{"compound": "acid dissociation [Bi(H2PO4)(H2O)7]²⁺ ⇌ [Bi(H2PO4)(OH)(H2O)4]⁺ + 2 H2O + H⁺ in water", "system": "ligand, in any protonation state: phosphate", "method": "ωB97M-V/C-PCM//B3LYP-D4 with no outer waters and a literature proton hydration energy", "remark": "the same calculation in ωB97M-V/SMD missed its lab check", "−log₁₀ Ka (T = 25 °C)": -5.3}
{"compound": "ionization equilibrium Ni(C4H4O6)(H2O)5 ⇄ H⁺ + Ni(C4H3O6)(H2O)3⁻ + 2 H2O in aqueous medium", "system": "ligand, in any protonation state: L-tartrate", "method": "r2SCAN-D4/SMD//B3LYP-D4 with 12 explicit outer waters", "remark": "the same calculation in ωB97M-V/SMD missed its lab check; the method's mean absolute error on like measurements is 2.6 log units", "−log₁₀ Ka (T = 25 °C)": 3.3}
{"compound": "[Si(C6H4O2)2(OH)]⁻ + H2O = [Si(C6H4O2)2(OH)2]²⁻ + H⁺ (aqueous)", "system": "ligand, in any protonation state: catecholate", "method": "r2SCAN-D4/SMD//B3LYP-D4 with no outer waters and a literature proton hydration energy", "remark": "the same calculation in ωB97M-V/SMD missed its lab check; the method's mean absolute error on like measurements is 4.0 log units", "−log₁₀ Ka (T = 25 °C)": 13.9}
{"compound": "the aqueous equilibrium [WO2(C2O4)(OH)(H2O)]⁻ ⇌ [WO2(C2O4)(OH)2]²⁻ + H⁺", "system": "ligand, in any protonation state: oxalate", "method": "ωB97M-V/SMD//B3LYP-D4 with 12 explicit outer waters", "remark": "this method missed its lab check; the method's mean absolute error on like measurements is 1.6 log units; a structure keeps a stray imaginary mode", "−log₁₀ Ka (T = 25 °C)": 3.0, "standard reaction Gibbs energy at 25 °C [kJ/mol]": 17.2}
{"compound": "aqueous acid–base equilibrium [Si(OH)4] ⇌ H⁺ + [SiO(OH)3]⁻", "method": "ωB97M-V/SMD//B3LYP-D4 with no outer waters and a literature proton hydration energy", "remark": "this method missed its lab check; the method's mean absolute error on like measurements is 4.1 log units", "−log₁₀ Ka (T = 25 °C)": 12.0, "standard reaction Gibbs energy at 25 °C [kJ/mol]": 68.7}
{"compound": "the aqueous equilibrium [TiCl(OH)(H2O)4]²⁺ ⇌ [TiOCl(H2O)4]⁺ + H⁺", "method": "LC-ωPBE-D3(BJ)/SMD//B3LYP-D4 with no outer waters and a literature proton hydration energy", "remark": "the same calculation in ωB97M-V/SMD missed its lab check; the method's mean absolute error on like measurements is 4.1 log units", "−log₁₀ Ka (T = 25 °C)": -10.6}
{"compound": "ionization equilibrium FeCl2(H2O)4 ⇄ H⁺ + FeCl2(OH)(H2O)⁻ + 2 H2O in aqueous medium", "method": "PBE0-D3(BJ)/SMD//B3LYP-D4 with no outer waters and a literature proton hydration energy", "remark": "the same calculation in ωB97M-V/SMD missed its lab check; the method's mean absolute error on like measurements is 4.1 log units", "−log₁₀ Ka (T = 25 °C)": 7.2}
{"compound": "aqueous equilibrium H2P2O7²⁻ ⇌ HP2O7³⁻ + H⁺", "system": "ligand, in any protonation state: pyrophosphate", "method": "r2SCAN-D4/SMD//B3LYP-D4 with 12 explicit outer waters", "remark": "the method's mean absolute error on like measurements is 2.0 log units", "−log₁₀ Ka (T = 25 °C)": 5.1}
{"compound": "[La(HO2)(H2O)7]2+ = [La(HO2)(OH)(H2O)6]+ + H+ (aqueous)", "system": "ligand, in any protonation state: peroxide", "method": "LC-ωPBE-D3(BJ)/SMD//B3LYP-D4 with no outer waters and a literature proton hydration energy", "remark": "the same calculation in ωB97M-V/SMD missed its lab check; the method's mean absolute error on like measurements is 4.1 log units", "−log₁₀ Ka (T = 25 °C)": 15.1}
{"compound": "aqueous acid–base equilibrium [WO2Cl2(H2O)2] ⇌ H⁺ + [WO2Cl2(OH)(H2O)]⁻", "method": "PBE0-D3(BJ)/SMD//B3LYP-D4 with 12 explicit outer waters", "remark": "the same calculation in ωB97M-V/SMD missed its lab check; the method's mean absolute error on like measurements is 2.2 log units", "−log₁₀ Ka (T = 25 °C)": -3.1}
{"compound": "[Al(NO3)(H2O)5]2+ = [Al(NO3)(OH)(H2O)4]+ + H+ (aqueous)", "system": "ligand, in any protonation state: nitrate", "method": "PBE0-D3(BJ)/SMD//B3LYP-D4 with no outer waters and a literature proton hydration energy", "remark": "the same calculation in ωB97M-V/SMD missed its lab check; the method's mean absolute error on like measurements is 4.1 log units", "−log₁₀ Ka (T = 25 °C)": 0.0}
{"compound": "[FeF(H2O)5]2+ = [FeF(OH)(H2O)4]+ + H+ (aqueous)", "method": "PBE0-D3(BJ)/SMD//B3LYP-D4 with no outer waters and a literature proton hydration energy", "remark": "the same calculation in ωB97M-V/SMD missed its lab check; the method's mean absolute error on like measurements is 4.1 log units", "−log₁₀ Ka (T = 25 °C)": -1.7}